| crystal | method | remark | result |
|---|---|---|---|
| tetragonal Mo<sub>5</sub>Si<sub>3</sub>(110) contact to tetragonal TeO<sub>2</sub>(110) | r²SCAN+rVV10 with HSE06 band edges | this method failed a lab check: a barrier's change between two metals on one substrate | n-type SBH 1.55 eV; p-type SBH 2.58 eV |
| bcc W(100) contact to wurtz-stannite Cu<sub>2</sub>CdSiS<sub>4</sub>(110) | r²SCAN+rVV10 with HSE06 band edges | this method failed a lab check: a barrier's change between two metals on one substrate | n-type SBH 0.933 eV; p-type SBH 1.42 eV |
| ML SnSe/ZrN(100) interface | r²SCAN+rVV10 with HSE06 band edges | the sheet didn't stay whole; this method failed a lab check: a barrier's change between two contacts, against spectra | n-type SBH 0.234 eV; p-type SBH 1.31 eV |
| I4/m Nb5Se4(110) on P2/c GdTaO4(11-1) | r²SCAN+rVV10 with HSE06 band edges | this method failed a lab check: a barrier's change between two metals on one substrate; 4f levels left out | n-type SBH 1.43 eV; p-type SBH 4.18 eV |
| fcc Al(110) contact to orthorhombic Sr<sub>2</sub>Ta<sub>2</sub>O<sub>7</sub>(010) | r²SCAN+rVV10 with HSE06 band edges | this method failed a lab check: a barrier's change between two metals on one substrate | n-type SBH -0.0131 eV; p-type SBH 4.37 eV |
| Sb(0001) on TiO2(110) (brookite structure) | r²SCAN+rVV10 with HSE06 band edges | - | n-type SBH 0.562 eV |
| fcc Au(100) contact to cubic SrN<sub>2</sub>O<sub>6</sub>(100), lattice match 2 | r²SCAN+rVV10 with HSE06 band edges | this method failed a lab check: a barrier's change between two metals on one substrate | n-type SBH 1.13 eV; p-type SBH 4.65 eV |
| amorphous La<sub>2</sub>Sr<sub>2</sub>O<sub>5</sub> on 4H-SiC | r²SCAN with hybrid band edges | a learned potential made the glass; this method failed a lab check: barrier for electrons | electron injection barrier -0.106 eV |
| δ-NbN(100) contact to cubic BaS(100), lattice match 2 | r²SCAN+rVV10 with HSE06 band edges | this method failed a lab check: a barrier's change between two metals on one substrate | n-type SBH 0.454 eV; p-type SBH 2.61 eV |
| orthorhombic FeAl<sub>6</sub>(111) contact to cubic OsSi(110) | r²SCAN+rVV10 with HSE06 band edges | this method failed a lab check: a barrier's change between two metals on one substrate | n-type SBH 0.721 eV; p-type SBH 0.0731 eV |
| I4/mmm WSi2(101) on R3m MoS2(0001) | r²SCAN+rVV10 with HSE06 band edges | this method failed a lab check: a barrier's change between two metals on one substrate | n-type SBH 0.866 eV; p-type SBH 0.545 eV |
| Rh(111)/Al-terminated LiAlO<sub>2</sub>(101) | r²SCAN+rVV10 with HSE06 band edges | - | n-type SBH 3.50 eV |